Computed values

Within rev-vdW-DF2, Hf–CH$_{3}$NCH$_{2}$ bond cleavage in adsorbed Hf(CH$_{3}$NCH$_{2}$), giving Hf* + CH$_{3}$NCH$_{2}$*, on Hf/N-terminated HfN(100) (remark: the program warned about an electronic state) is found to have a d(Hf–C) at the transition state for the bond being cleaved of 3.99 Å, a magnitude of the TS imaginary frequency with the slab atoms held fixed of 100 1/cm, a net charge on the adsorbate at the saddle point (Bader partitioning) of -0.89 e and a zero-point energy correction to the forward activation energy of -0.03 eV.